{"formula": "bare C54-TiSi2(001)", "case": "N atom (bonded to 2 H and C, and to Ti of the surface) of intact adsorbed MeNH2, coverage 0.64 per nm²", "xc": "RPBE ΔSCF on r²SCAN+rVV10 geometries", "remark": "its lab check passed, but had no case like this; the thin slab distorts; the surface is metastable, as it has a lower form", "N 1s BE (vs. EF, one-point calibration to experiment) [eV]": 400.57}
{"formula": "reactant complex of the gas-phase reaction Ru(C2H5)Cp(CO)2 + Si(O)(OSiH3)2 → Ru(OSi(OSiH3)2(CH2CH3))Cp(CO)2", "case": "singlet; second reactant: a molecular model of a silanone, which is an Si=O; surface modeled: silica", "xc": "r²SCAN-D4//ωB97X-D3(BJ)", "remark": "not checked against measurements", "H − H(separated reactants) at 298 K [kJ mol⁻¹]": -59.9}